{"formula": "tetragonal nickel monoboride (NiB)", "sg": "I41/amd", "case": "(112) facet, spin-restricted", "xc": "DFT (r2SCAN)", "surface energy γ [J m-2]": 1.57}